Simulation summary

(101) face of α-cristobalite (SiO2) bearing 4.9 single silanols (≡Si–OH) per square nanometre, reaction O-H* + Si(OMe)4 → O-Si(OMe)3* + MeOH (first ligand exchange), simulation cell of area 1.63 nm² | rev-vdW-DF2//r2SCAN+rVV10 (remark: r2SCAN+rVV10 missed its lab check on barriers; a higher saddle may lie on the way) | activation barrier (from the adsorbed state): 1.02 eV | transition-state energy (relative to the separated reactants): 0.00 eV | reverse barrier (from the adsorbed products): 0.84 eV